ScAl3N4 [Pm] by PBE → volume per atom 11.5 Å³/atom